Formula, Symmetry, Case, Theory, Distance between Rh and its nearest neighbor As in the +2 charge state [angstrom], "Δr(Rh) from the lattice site, q = +2 [angstrom]", Distance between Rh and its nearest neighbor As in the +1 charge state [angstrom], "Δr(Rh) from the lattice site, q = +1 [angstrom]", Distance between Rh and its nearest neighbor As in the 0 charge state [angstrom], "Δr(Rh) from the lattice site, q = 0 [angstrom]"
Al2SbAs, P-4m2, "Rh on Al's site, an ordered alloy", r²SCAN+rVV10, 2.40, 0.19, 2.41, 0.24, 2.41, 0.33